one Cl atom on free-standing graphene with a six-atom hole (one ring) whose 6 rim atoms each carry one H
functional: RPBE-D3(0) on r2SCAN+rVV10 geometries
remark: r2SCAN+rVV10 missed the one such barrier measured; partly strain, at r2SCAN+rVV10's lattice constant
transmission transition-state energy referenced to the adsorbed atom on the undefected layer: 0.86 eV

SiHF2* ⟶ SiF2* + H* on the Si-terminated ZrSi2(021) surface (c < a < b)
functional: r2SCAN+rVV10//rev-vdW-DF2
remark: not checked against measurements
ΔrE for separately adsorbed species: -0.47 eV

CeO2 in Fm-3m, cleavage on the (311) plane, fluorite-type structure, cut between atomic planes 0.82 Å apart, with O outermost on both sides
functional: PBEsol on rescaled r2SCAN geometries
remark: not checked against measurements
unrelaxed work of separation (both surfaces combined): 5.35 J/m²
σ_max of the rigid traction–separation curve (estimated at the r²SCAN peak position): 31.4 GPa

hafnium dioxide in No. 29, tantalum substituting for hafnium adjacent to a hydrogen interstitial (Ta_Hf–H_i), lowest-energy configuration for each charge state
functional: HSE06
remark: the pair may not be bound; not checked against measurements
lowest of the three principal elastic dipole components, charge +2, Fermi level pinned to the VBM (positive = lattice dilation): -8.4 eV
middle of the three eigenvalues of the elastic dipole P, charge state q = +2, Fermi level pinned at the VBM, P > 0 for expansion: -1.3 eV
most positive principal value of the elastic dipole tensor for charge state +2, Fermi level pinned at the VBM (positive for an expansive defect): 3.8 eV

m-zirconium oxide, osmium substituting for zirconium (Os_Zr), charge -1, spin 1/2, about C1 symmetry, nucleus: Zr with 7 O at 2.04 to 2.29 Å, 3.34 Å from the atom with the most spin
functional: DD-PBE0 on HSE06 geometries
remark: hardly checked against measurements for such a metal; the isotropic part is numerically unsure by about 3 MHz; the isotropic part lacks core polarization
isotropic hyperfine parameter a for zirconium-91: -10.2 MHz

bare Mo(110), band of the umbrella of CH3 bonded to Mo and Si (mixed with the antisymmetric deformation of CH3 bonded to Mo and Si; 3 modes per cell) at the reacting site after the step SiMe3(NMe2) → SiMe3* + NMe2*, 1.1 nm² cell
functional: PBEsol
remark: not checked against measurements; the product may have lower forms
IR intensity per cell with the field normal to the surface: 3.2 km/mol

Al(EtCp) adsorbed on Al/Ru-terminated RuAl(110)
functional: detailed balance with unit sticking on r2SCAN+rVV10//rev-vdW-DF2
remark: the same calculation in rev-vdW-DF2 missed its lab check on binding energies; the slab's lower magnetic state isn't used
log10 k_des (s⁻¹) at 200 °C: -21.3
log10 k_des (s⁻¹) at 300 °C: -14.4
log10 k_des (s⁻¹) at 400 °C: -9.7

amorphous GaF3, ligand transfer F* + SiHCl(CH3)2 → Cl* + SiHF(CH3)2, which hands Cl to a top Ga atom (originally bonded to 5 F), 1.39 nm² cell
functional: rev-vdW-DF2//r2SCAN+rVV10
remark: not checked against measurements; one site of one small amorphous model
adsorption energy before reaction (negative if bound): -0.53 eV
ΔEr from isolated reactants to desorbed products: -0.74 eV
ΔE_rxn (separated reactants → adsorbed products, before desorption): -1.17 eV
desorption energy of the volatile product: 0.43 eV

C interstitial near the nitrided SiO2/4H-SiC interface on the polar faces, 0.6 Å into the amorphous SiO2 from interface 2, the C face, (000-1), of 4H-SiC against nitrided SiO2, bonded to 1 N + 1 O + 1 Si at charge +2, bonded to 1 N + 1 O + 2 Si at charge -2
functional: HSE06
remark: one site in one model; includes a wider rearrangement of the stack; this method missed its lab check
vertical transition level for charge 0 to -1 above the VBM of 4H-SiC: 3.69 eV
Franck-Condon relaxation energy in charge state -1 after the vertical transition from 0: 0.72 eV
vertical transition level for charge -1 to 0 above the VBM of 4H-SiC: 2.04 eV
Franck-Condon relaxation energy in charge state 0 after the vertical transition from -1: 0.93 eV
ΔQ = (Σ mi ΔR_i²)^½ between charge states 0 and -1: 1.4 amu^½ Å

a-GaZnO (Ga:Zn = 1:1), O atom (bonded to 2 Ga and 1 Zn; 3.87 Å from the defect) at an O vacancy holding one H (charge -1; as H on metal; the missing O was bonded to 2 Ga and 2 Zn; nearest metals Ga at 1.1 Å, Ga at 1.7 Å, Zn at 2.3 Å, Zn at 2.4 Å and Zn at 3.5 Å)
functional: r²SCAN
remark: not checked against measurements; a learned potential made the glass; metals trap two of the electrons; without the cell's charged background, about 0.2 eV higher per unit of positive charge; with the core hole its sign may differ
initial-state O 1s core-level binding energy shift relative to the O average in the defect-free film: -0.33 eV
initial-state contribution to the O 1s binding energy shift, referenced to the same atom with no defect present: -0.08 eV

vacant O site near the interface of the HfO2/SiO2 stack on the (001) face of Si, 2.3 Å into the amorphous SiO2 from interface 3, the second interface of SiO2 with HfO2, at a site bonded to 2 Si, Fermi level at the VBM of Si, against O2 molecules
functional: HSE06
remark: one site in one model; not checked against measurements
formation energy of the 0 charge state: 5.68 eV

solid Zn4(C5H9O)4(Et)4 (C5H9O has SMILES [O-]CC1CCC1), crystalline molecular solid, I41/a symmetry, primitive-cell Z = 2
functional: r2SCAN+rVV10//rev-vdW-DF2
remark: the same calculation in rev-vdW-DF2 missed its lab check on differences between like compounds; melting and decomposition are ignored
log₁₀(P_sat/Pa) at 25 °C: -13.0
log₁₀(P_sat/Pa) at 175 °C: -1.4
log₁₀(P_sat/Pa) at 225 °C: 0.9
log₁₀(P_sat/Pa) at 275 °C: 2.8
temperature for a sublimation pressure of 1 Torr: 530 K